Calculated properties

We ran DFT (LDA) on monoclinic Be1 S1 Te1 Zn1 (space group No. 6) (remark: doubtful: it includes the strain energy of another functional's geometry) and found that its formation enthalpy is -0.60 eV/atom.